First-principles data

As1 Au1 S1 (space group Pca2₁, #29) was studied in r2SCAN+rVV10, where its root-mean-square displacement of Au along one axis at 0 K equals 0.035 Å, its root-mean-square displacement of As along one axis at 0 K equals 0.042 Å and its root-mean-square displacement of S along one axis at 0 K equals 0.051 Å.
Within HSE06 hybrid DFT, the gadolinium ruthenium oxide Gd₅Ru₂O₁₂ (space group C2/m, #12) is found to have an ion-clamped dielectric constant of 5.52, a refractive index (RI) of 2.35, a double refraction of 0.741, a below-gap reflectance of 0.162 and an electronic polarizability of 37.1 Å³ per formula unit.
Electrons in Bi3AsTe3 (space group P21/m) was studied in r2SCAN + SOC (remark: The undoped crystal's own electrons and holes change the coefficient by 10 μV/K or more up to 10²⁰ per cm³ at 300 K, up to 10²⁰ at 600 K and up to 10²⁰ at 900 K, and the second set's often at heavier doping and lower temperature too. Those values hang on the overlap, and on giving electrons and holes the same relaxation time. r2SCAN can close a real gap. HSE06 gives these bands no gap), where its maximum power factor per unit relaxation time (PF/τ) for Seebeck magnitudes ≥ 100 μV/K at 600 K equals 52 ×10¹⁰ W/(m K² s).
Within r2SCAN and HSE06, InRuF6 (space group R-3) is found to have an ω_LO,max of 624 1/cm.